{"formula": "(10-10) Ti₆ZnAs₂ surface", "sg": "P-62m", "case": "slab thickness = 17.8 Å", "xc": "PBEsol", "density of states N(E) averaged over approximately E_F ± 0.2 eV [states/eV per atom]": 1.008}
{"formula": "IrRh₂In₄", "sg": "R-3m", "xc": "PBEsol", "density of states N(E) averaged over approximately E_F ± 0.2 eV [states/eV per atom]": 0.507, "Voigt–Reuss–Hill shear modulus [GPa]": 56.06, "Hill Young's modulus E_H [GPa]": 149.2, "c11 [GPa]": 235.0, "c12 [GPa]": 119.5, "c13 [GPa]": 94.19}
{"formula": "(110) In₂GeSTe₂ surface", "sg": "I4mm", "case": "slab thickness = 11.8 Å", "xc": "SG4", "remark": "doubtful", "density of states N(E) averaged over approximately E_F ± 0.2 eV [states/eV per atom]": 0.311}
{"formula": "CoRhAs2", "sg": "P21/m", "case": "(010) surface, 7.0 Å film", "xc": "r²SCAN", "remark": "doubtful", "density of states N(E) averaged over approximately E_F ± 0.2 eV [states/eV per atom]": 0.618}
{"formula": "RuNi₂Cu", "sg": "R3m", "xc": "r2SCAN+rVV10", "density of states N(E) averaged over approximately E_F ± 0.2 eV [states/eV per atom]": 1.091, "Fermi velocity averaged over the Fermi surface [10⁵ m/s]": 3.213, "electron spin polarization in an energy window around E_F [%]": -23.21, "highest spin magnetic moment among all atomic sites [μ_B]": 0.715}
{"formula": "MgZr2", "sg": "C2/m", "case": "(10-11) surface, 10.9 Å film", "xc": "PBEsol", "density of states N(E) averaged over approximately E_F ± 0.2 eV [states/eV per atom]": 0.975}
{"formula": "Zr₃CAs", "sg": "Cmcm", "xc": "HISS", "density of states N(E) averaged over approximately E_F ± 0.2 eV [states/eV per atom]": 0.327}
{"formula": "(100) Nb₄Ru₅Ni surface", "sg": "C2/m", "case": "slab thickness = 13.4 Å", "xc": "r²SCAN", "density of states N(E) averaged over approximately E_F ± 0.2 eV [states/eV per atom]": 0.699}
{"formula": "(110) Zr₂Ti₃Ni₂ surface", "sg": "C2/m", "case": "slab thickness = 14.3 Å", "xc": "HSE06", "density of states N(E) averaged over approximately E_F ± 0.2 eV [states/eV per atom]": 0.680}
{"formula": "LuZnSn₂", "case": "slab model of the (100) surface, about 8 Å thick, with scandium in place of the outermost lutetium", "xc": "PBEsol", "density of states N(E) averaged over approximately E_F ± 0.2 eV [states/eV per atom]": 0.666}
{"formula": "Zr3CoNi2Al3", "sg": "P-62m", "case": "(10-10) surface, 17.6 Å film", "xc": "r²SCAN", "density of states N(E) averaged over approximately E_F ± 0.2 eV [states/eV per atom]": 0.715}
{"formula": "NiAlGe", "sg": "F-43m", "case": "(110) surface, 9.9 Å film", "xc": "r²SCAN", "remark": "doubtful", "density of states N(E) averaged over approximately E_F ± 0.2 eV [states/eV per atom]": 0.320}
{"formula": "(11-20) ScZrP₂ surface", "sg": "R-3m", "case": "slab thickness = 3.7 Å", "xc": "HSE06", "remark": "doubtful", "density of states N(E) averaged over approximately E_F ± 0.2 eV [states/eV per atom]": 0.370}
{"formula": "(110) Pd₃CuZn surface", "sg": "Cmcm", "case": "slab thickness = 7.9 Å", "xc": "vdW-DF-cx", "remark": "doubtful", "density of states N(E) averaged over approximately E_F ± 0.2 eV [states/eV per atom]": 0.529}
{"formula": "(100) TaPt₅ surface", "sg": "C2/m", "case": "slab thickness = 12.6 Å", "xc": "r2SCAN+SOC", "density of states N(E) averaged over approximately E_F ± 0.2 eV [states/eV per atom]": 0.759}
{"formula": "(100) CrB-type titanium monoboride surface", "case": "slab thickness = 4.9 Å", "xc": "HSE06", "density of states N(E) averaged over approximately E_F ± 0.2 eV [states/eV per atom]": 0.524}
{"formula": "(101) Hf₂Ti₄In₂C surface", "sg": "I4/mmm", "case": "slab thickness = 19.6 Å", "xc": "vdW-DF3-opt2", "density of states N(E) averaged over approximately E_F ± 0.2 eV [states/eV per atom]": 1.081}
{"formula": "(0001) La₄Zn₂In surface", "sg": "R-3m", "case": "slab thickness = 8.4 Å", "xc": "r²SCAN", "density of states N(E) averaged over approximately E_F ± 0.2 eV [states/eV per atom]": 1.411}
{"formula": "Co₂PdNi₆", "sg": "C2/m", "xc": "LDA", "density of states N(E) averaged over approximately E_F ± 0.2 eV [states/eV per atom]": 1.256, "electron spin polarization in an energy window around E_F [%]": -73.16, "highest spin magnetic moment among all atomic sites [μ_B]": 1.670}
{"formula": "(110) inverse Heusler Fe₂CoSi surface", "sg": "F-43m", "case": "slab thickness = 3.9 Å", "xc": "r²SCAN", "density of states N(E) averaged over approximately E_F ± 0.2 eV [states/eV per atom]": 0.599, "electron spin polarization in an energy window around E_F [%]": -38.11, "highest spin magnetic moment among all atomic sites [μ_B]": 2.995}
{"formula": "(110) Au₅Zn₄Al surface", "sg": "P4/mmm", "case": "slab thickness = 4.5 Å", "xc": "r²SCAN", "density of states N(E) averaged over approximately E_F ± 0.2 eV [states/eV per atom]": 0.314}
{"formula": "Y₃Pt₂Ni", "case": "slab model of the (110) surface, around 12 Å thick, {110} surface in the parent cubic setting, substitutional Co on the outermost Pt sites", "xc": "r²SCAN", "density of states N(E) averaged over approximately E_F ± 0.2 eV [states/eV per atom]": 0.775}
{"formula": "CoAg₂Cu₃", "sg": "P-3m1", "xc": "WC", "density of states N(E) averaged over approximately E_F ± 0.2 eV [states/eV per atom]": 0.548, "electron spin polarization in an energy window around E_F [%]": -43.58, "highest spin magnetic moment among all atomic sites [μ_B]": 1.673}
{"formula": "ZrIr2In", "sg": "I4/mmm", "case": "(100) surface, 6.4 Å film", "xc": "r2SCAN+D3(BJ)-ATM", "density of states N(E) averaged over approximately E_F ± 0.2 eV [states/eV per atom]": 0.788}